According to HSE06-D3(BJ)//r²SCAN+rVV10 with a CCSD(T) cluster correction, the reaction O-H* + GeCl4 → O-GeCl3* + HCl (first ligand exchange) on (101) face of α-cristobalite (SiO2) bearing 4.9 single silanols (≡Si–OH) per square nanometre (1.63 nm² cell) (remark: not checked against measurements) has an E(pre-reaction complex) − E(surface) − E(gas-phase reactant) of -0.48 eV, a reaction energy from separated reactants to separated products of -0.20 eV, an energy change on going from infinitely separated reactants to surface-bound products, before any desorb of -0.60 eV and an energy of desorption of the volatile reaction product of 0.40 eV. At the r²SCAN level, interstitial H in amorphous In-Ga-Zn oxide (In:Ga:Zn = 2:1:1) (charge -1, as a hydroxyl whose O is bonded to In at 2.24 Å, In at 2.39 Å, In at 2.44 Å, with the next O 1.76 Å from H) (remark: a learned potential made the glass; this method's wavenumbers just missed their lab check) shows an O-H stretching vibration wavenumber without anharmonic correction of 3150 cm-1, a length of the O–H bond of 0.993 angstrom and a Bader net charge on hydrogen of 0.60 e. According to optB88-vdW//rev-vdW-DF2, CH3NC* + O* → CH2NC* + OH* on Ni(111) (remark: the same calculation in rev-vdW-DF2 missed its lab check) has an E_act vs. separately adsorbed reactants of 1.20 eV. At the ωB97X-D3(BJ) level, gaseous GaMe(OtBu) (name: (tert-butoxo)(methyl)gallium) shows a central atom–ligand distance d(Ga–C) of 1.994 angstrom, a Ga-O internuclear distance of 1.803 angstrom and a ∠C–Ga–O of 112 °. At the G0W0@r²SCAN + r²SCAN relaxation energies level, interstitial Ti in 3C-SiC (space group F-43m) (remark: a lower state may be missing; less sure for a partly filled d or f shell; not converged with the cell's size; not checked against measurements) shows a transition level ε(+/0) measured from the VBM of 2.45 eV. According to ωB97M-V//ωB97X-D3(BJ), the CFCl + Cl⁻ channel of DEA to gaseous CFCl2 (remark: not checked against measurements) has a 0 K thermochemical limit for the reaction of -1.10 eV. At the RPBE//rev-vdW-DF2 level, the splitting of surface-bound MoO((CH3)3CN) into surface-bound MoO and (CH3)3CN fragments on the (321) face of molybdenum shows a transition-state energy relative to the adsorbed reactant of 0.64 eV. At the HSE06 on r²SCAN geometries level, an Mn atom dissolved interstitially in amorphous SiO2 (charge 0, mean over cells) (remark: not checked against measurements; a learned potential made the glass) shows a barrier to diffuse 10 Å from its lowest-energy site of 2.07 eV. According to r²SCAN with semicore states, an In atom (bonded to 6 O at 2.05 to 2.44 Å) in amorphous In-Ga oxide (In:Ga = 3:1) (defect-free, quenched sample 1) (remark: such values missed their lab check, which had only other elements; a learned potential made the glass) has a ¹¹⁵In nuclear quadrupole coupling constant (C_Q) of -308 MHz. At the PBE0-D3(BJ) level, the gas-phase reaction RuCpEt(CO)2 + H2O → RuEt(OH)(CO)2 + CpH (remark: not checked against measurements) shows a reaction enthalpy at 298 K of 177.3 kJ mol⁻¹ and an entropy of reaction, ΔS_rxn (T = 298 K, P = 1 bar) of 36 J/(mol K). At the HSE06 on r²SCAN+rVV10 geometries level, a freestanding HfO2 membrane with (110) faces and 8 cation layers, derived from the monoclinic P21/c polymorph (bare) (remark: not checked against measurements; the k-mesh can miss a band edge) shows an electron affinity (EA) based on the bulk conduction band edge, averaged over the top and bottom surfaces of 1.20 eV. At the rev-vdW-DF2 level, the SiH adlayer on the Si-terminated CoSi2(111) surface (1.12 nm² cell) (remark: not checked against measurements) shows a mean formation energy per adsorbate at 10.8 per nm², against SiH4(g) and H2(g) of -0.49 eV and a mean formation energy per adsorbate at 13.5 per nm², against SiH4(g) and H2(g) of -0.21 eV. According to RPBE-D3//r²SCAN+rVV10, Si2Cl6 adsorbed on a clean amorphous InGaZnO4 surface (coverage 0.86 per nm², reacted: split into Si2Cl5 (on O and Zn) and Cl (on Ga), 1 Si-Cl bond opened) (remark: not checked against measurements; one small patch, and a learned potential made the glass; other products may be lower) has an energy change on reactive adsorption of the gas-phase molecule (negative if exothermic) of -2.82 eV. At the optB88-vdW//r²SCAN+rVV10 level, (cyclopentadienyl)tris(dimethylamido)hafnium adsorbed on a full inhibitor layer of ethanethiol (bound by EtSH → C2H5S* + ½ H2; 6.3 per nm²) on clean ruthenium (0001) surface (1.57 nm² cell) (remark: not checked against measurements) shows an adsorption energy for molecular (undissociated) adsorption, negative if favorable of -0.80 eV. At the r²SCAN level, a freestanding 1.3-nm-thick (0001)-oriented thin film of hexagonal tantalum nitride (TaN) (space group P-6m2, no. 187) (9 atomic layers, both faces Ta-terminated, 300 K, current along [1-100]) (remark: not checked against measurements; magnetic here, unlike the bulk, perhaps spuriously; functionals differ widely on its moments; another spin state competes) shows a width-normalised ballistic conductance for a chemical potential shift of -0.2 eV of 9.23 G₀/nm, a width-normalised ballistic conductance for a chemical potential shift of -0.1 eV of 7.54 G₀/nm, a width-normalised ballistic conductance for a chemical potential shift of +0.1 eV of 5.55 G₀/nm and a width-normalised ballistic conductance for a chemical potential shift of +0.2 eV of 4.96 G₀/nm. At the r²SCAN+rVV10 level, the Ruddlesden-Popper phase Sr3Zr2O7 ((001) film at -2% biaxial strain, space group Cmc21) (remark: not checked against measurements) shows a total-energy difference (strained minus stress-free cell) of 85.7 meV per formula unit and an average in-plane stress (tensile positive) of -3.7 GPa. According to HSE, Hf on W's site beside a vacancy of S in free-standing monolayer 2H-WS2 (remark: such sites, shapes and spins missed their lab check) has an atomic charge of Hf by Bader partitioning, total charge -1 of 1.88 e, a net magnetic moment from spin at q = -2 of 0.0 μB, a nearest-neighbor Hf–S distance in charge state -2 of 2.49 angstrom and an atomic charge of Hf by Bader partitioning, total charge -2 of 1.88 e. At the transition-state theory on r²SCAN+rVV10 level, the reaction SiMe3(NHSiMe3) → Si2C5H16N* + CH3* (SiMe3(NHSiMe3) = hexamethyldisilazane) on clean tungsten (110) surface (1.13 nm² cell, gas at 10 Pa) (remark: this method missed its lab check on sticking probabilities; with estimated vibrations) shows a log10 of the attempt frequency for reaction from the adsorbed state in s⁻¹ at 250 °C of 12.1 and a log10 of the rate constant from the adsorbed state in s⁻¹ at 250 °C of 8.0. At the ωB97M-V/SMD//B3LYP-D4 level, aqueous-phase scission of the gallium–phosphorus bond in Ga(OH)2(H2O)-PH2 (a molecular model for GaP) by HCl (3 further explicit waters, etchant at 1 mol/L, its parts already together, a path on which the metal first binds the new group) (remark: this method missed its lab check; the vibrations don't confirm a saddle; includes the metal's uptake of water; the metal may hold too few waters) shows a G(TS1) − G(separated reactants) for Ga–Cl formation at 25 °C of -13.4 kJ mol⁻¹. At the rev-vdW-DF2 level, an ordered monolayer of the sulfonic acid C8H18O3S (R-SO3H → RSO3* + ½ H2, R = octyl) on bare Co(0001) substrate (3.81 molecules per nm², 1 per cell) (remark: this kind of calculation missed its lab check; such tilts were far too large) shows a tail-group tilt (from surface normal) of 50 °. According to r²SCAN-D4//ωB97X-D3(BJ), gaseous Zr(NMe2)2(OH)⁻ (singlet, anion of: bis(dimethylamido)(hydroxo)zirconium) has a singlet–triplet electronic energy gap (ET − ES) of 0.39 eV. At the r²SCAN level, an O atom (bonded to 3 In; 3.87 Å from the defect) at interstitial H (charge +1; as a hydroxyl; nearest metals Ga at 2.3 Å, Zn at 2.4 Å, Ga at 2.7 Å, Zn at 2.9 Å and Ga at 3.6 Å) in amorphous indium gallium zinc oxide with an atomic ratio of In:Ga:Zn = 1:1:2 (remark: not checked against measurements; a learned potential made the glass; without the cell's charged background, about 0.2 eV higher per unit of positive charge; with the core hole its sign may differ) shows an initial-state O 1s core-level shift (CLS) from the mean O binding energy in the defect-free film of -0.54 eV and an O 1s BE shift (initial state only, same atom, defective minus pristine) of 0.00 eV. According to LAK + Boltzmann transport with a constant mean free path, tetragonal yttrium ruthenium phosphide (YRu2P2) (space group I4/mmm, no. 139) (r2SCAN structure) (remark: the same calculation in r2SCAN missed its lab check) has an apparent carrier concentration from the magnitude of the mean Hall coefficient at 295 K of 1.48 ×10²² cm⁻³ and a 295 K Hall mobility per nm of MFP of 2.62 cm2/V·s. At the PBE0-D3(BJ)//ωB97X-D3(BJ) level, the gas-phase dissociative ionization e⁻ + Pt(MeCp)Me3 → Pt(MeCp)Me2⁺ + CH3 + 2 e⁻ (remark: not checked against measurements) shows a 0 K thermochemical limit for the reaction of 8.81 eV. At the r²SCAN-D4//rev-vdW-DF2 level, solid W(C12H10N3)2(NtBu)2 (C12H10N3 has SMILES c1ccc(N=N[N-]c2ccccc2)cc1) (molecular crystal, space group P-1, 2 formula units per primitive cell) (remark: the same calculation in rev-vdW-DF2 missed its lab check on differences between like compounds) shows a sublimation energy excluding zero-point and thermal contributions of 167.3 kJ mol⁻¹, a latent heat of sublimation at 298 K, estimated by subtracting 2RT from the static energy of 162.4 kJ mol⁻¹ and a DFT-D4 dispersion term in the electronic sublimation energy of 121.3 kJ mol⁻¹. At the LC-ωPBE-D3(BJ)/SMD//B3LYP-D4 level, OH⁻-induced rupture of the Ge–F bond of Ge(OH)3-F in aqueous media (3 further explicit waters, etchant at 1 mol/L, associative path) (remark: this method missed its lab check) shows a ΔG of the reactant complex vs. separated reactants (25 °C) of -13.4 kJ mol⁻¹, a Gibbs free energy of the first transition state (Ge-O bond formation and 2 H transfers) relative to the separated reactants at 25 °C of 13.2 kJ mol⁻¹, a G(adduct intermediate) − G(separated reactants) at 25 °C of -44.9 kJ mol⁻¹, a free energy of the second transition state (Ge–F bond breaking) relative to the isolated reactants at 25 °C of -24.9 kJ mol⁻¹ and a ΔG(separated reactants → product complex) at 25 °C of -43.6 kJ mol⁻¹. At the ωB97X-D3(BJ) level, gaseous ZnCpCl⁻ (doublet, rearranged, anion of: chloro(cyclopentadienyl)zinc) shows a Hirshfeld charge of the zinc atom of 0.18 e, a Hirshfeld charge of the chlorine atom of -0.52 e, a Hirshfeld ρs(Zn) of 0.75 and a Hirshfeld ρs(Cl) of 0.09. At the r²SCAN level, the point defect Ag_{Ga} in beta-Ga2O3 (on the Ga site with 6 O neighbours at a mean 2.00 Å, net spin 1 μB at charge +1 and 2 μB at charge 0) (remark: such barriers missed their lab check, and real ones can be far lower) shows a classical activation energy for electron capture at charge +1, from the CC diagram of 0.66 eV and an electron capture barrier from Marcus theory (initial charge state +1) of 0.97 eV. At the LDA level, perovskite NaTaO3 ((001) film at +3% biaxial strain, space group Cc, pseudocubic axes a ≤ b, single domain at 0 K and fixed strain) (remark: the same calculation in r2SCAN+rVV10 missed its lab check; the cell is polar, so this may be a frozen ferroelectric's response; the soft mode is very sensitive to the pseudopotentials) shows a secant permittivity along the film normal between ±1 MV/cm of 61.6, an out-of-plane induced polarization at 1 MV/cm (stiffer sense) of 5.27 μC/cm2 and an out-of-plane energy storage density at 1 MV/cm (stiffer polarity) of 2.59 J/cm³. At the r²SCAN+rVV10 level, H2 adsorbed on a full inhibitor layer of iodoethane (bound by EtI + H* → C2H5* + HI; 4.5 per nm²) on a-Al2O3 slab with 7.2 surface OH per nm² (1.11 nm² cell) (remark: one patch of a glass that a learned potential made; the slab has a lower form) shows a change in the cell's dipole moment on adsorption (positive if its positive end points outward) of 0.00 e Å, a ΔE_ZPE of adsorption of 0.06 eV and an adsorption entropy ΔS_ads at 250 °C and 1 bar, harmonic approximation of -80 J/(mol K). At the PBEsol (partly with r²SCAN force constants) + T-matrix and Boltzmann transport level, the point defect Nb_{Si} in diamond cubic Si (charge -1, 2 unpaired electrons, no free-carrier scattering, 1e20 defects/cm³) (remark: the same calculation in r2SCAN missed its lab check on dopants that give free carriers; leaves out scattering by the defect's spin or reorientation; from a small supercell, whose images affect the defect strongly) shows a reduction in lattice thermal conductivity at room temperature of 58 % and an increase in inverse thermal conductivity at room temperature of 10 m K/kW. At the r²SCAN ΔSCF level, an O atom (of a hydroxyl; neighbours Ga at 1.87 Å (which has 5 O), In at 2.18 Å (6 O); H at 0.984 Å; 0.98 Å from the defect) at interstitial H (charge +1; as a hydroxyl; nearest metals Ga at 2.5 Å, Ga at 2.6 Å, In at 2.7 Å, Ga at 2.7 Å and In at 2.9 Å) in amorphous indium gallium oxide with an atomic In:Ga ratio of 1:2 (remark: a learned potential made the glass; includes a lasting rearrangement of the glass; without the cell's charged background, about 0.2 eV higher per unit of positive charge) shows an O 1s core-level binding energy shift relative to the O average in the defect-free film of 1.12 eV.